[r²SCAN+rVV10] Si(100)-(2×1), with one OH and one H on each dimer, and every OH on the same side of the row, band of the antisymmetric deformation of CH3 bonded to N (mixed with the antisymmetric deformation of CH3 bonded to C; the lower in wavenumber of 2 such; 3 modes per cell) at the reacting site after the step O-H* + Hf(NEtMe)4 → O-Hf(NEtMe)3* + HNEtMe, 1.2 nm² cell (remark: the product may have lower forms): intensity-weighted harmonic frequency ΣI_iω_i/ΣI_i = 1444 cm^-1, harmonic wavenumber with deuterium substituted for hydrogen = 1038 cm^-1
[rev-vdW-DF2] low-cristobalite SiO2(101) (single-silanol coverage: 4.9 nm⁻²), band of the antisymmetric Si-O stretch of O bonded to two Si (one mode per cell) at the reacting site after the step O-H* + SiMe2(NMe2)2 → O-SiMe2(NMe2)* + HNMe2, in-plane cell area of 1.6 nm² (remark: such values missed their lab check in r2SCAN+rVV10; the product may have lower forms): vibrational frequency in the harmonic approximation = 1068 cm^-1